Simulation summary

## PbSiSnGe (#6), 2/2 SL
LDA results
density of states within about 0.4 eV of the Fermi energy: 0.177 states/eV per atom